First-principles data

Within DFT-r2SCAN, a La-for-Ba substitution in BaMg2Si2 (I4/mmm) (site fraction 1/5) is found to have a substitution energy of -0.16 eV.
Within optB88-vdW, Bi substituting for Te (site 4 of 4) in HfSnS2Te2 (P3m1) (1 in 12) (remark: doubtful: it includes the strain energy of another functional's geometry) is found to have a substitution energy of 1.57 eV.
A C-for-O substitution (site 1 of 4) in Mg2SiO4 (magnesium orthosilicate) (Cmc21) (site fraction 1/24) was studied in r²SCAN+D3(BJ), where its substitution energy equals 8.63 eV.
Within DFT-PBEsol, a Mo-for-Ta substitution in Hf2Ta2CN3 (P-3m1) (site fraction 1/8) is found to have a substitution energy of 1.35 eV.
Within GAM, Be substituting for Li (site 2 of 2) in hexagonal LiO (P63/mmc) (1 in 16) is found to have a substitution energy of -0.49 eV.
S substituting for O (site 3 of 3) in Ca2Al2O5 (Ima2) (1 in 20) was studied in DFT-HSE06, where its substitution energy equals 3.52 eV.
A Pb-for-Bi substitution in La5Rh2Bi (Fmmm) (site fraction 1/4) was studied in WC (remark: doubtful: it includes the strain energy of another functional's geometry), where its substitution energy equals 0.63 eV.
A P-for-Se substitution (5-fold site) in BaSe3 (barium triselenide) (Cmcm) (site fraction 1/24) was studied in DFT-HSE06 (remark: doubtful: it includes the strain energy of another functional's geometry), where its substitution energy equals 1.74 eV.
Within PET-OMat-S (machine-learned potential), a Cd-for-Zn substitution in wurtzite-stannite Ag2ZnGeS4 (site fraction 1/4) is found to have a substitution energy of 0.27 eV.
A Re-for-Sb substitution in permingeatite (Cu3SbSe4) (site fraction 1/4) was studied in r²SCAN+D3(BJ)-ATM, where its substitution energy equals 0.92 eV.
A Mg-for-Pt substitution in L12 Pt3Ag (Pm-3m) (site fraction 1/24) was studied in MACE-MPA-0 (machine-learned potential), where its substitution energy equals -1.99 eV.
Within SOGGA, a Fe-for-Pt substitution (site 2 of 2) in Hf2Pt2Se3Te5 (P1) (site fraction 1/4) (remark: doubtful: it includes the strain energy of another functional's geometry) is found to have a substitution energy of 0.88 eV.
A Ni-for-Fe substitution in FePt2Cu (Pmmm) (site fraction 1/8) was studied in DFT-PBEsol, where its substitution energy equals 0.16 eV.
A Cu-for-Pd substitution (next to 7 Ga, 1 Hf and 6 Pd) in HfPd3Ga2 (P-3m1) (site fraction 1/18) was studied in PET-MAD-S 1.6 (machine-learned potential), where its substitution energy equals 1.19 eV.
Within DFT-PBEsol, Ga substituting for Zn (9-fold site) in LaRh2Zn5 (Immm) (1 in 20) is found to have a substitution energy of -0.46 eV.
Within DFT-HSE06, Bi substituting for Al (6-fold site) in δ-Al3Ni2 (P-3m1) (1 in 18) (remark: doubtful: it includes the strain energy of another functional's geometry) is found to have a substitution energy of 2.45 eV.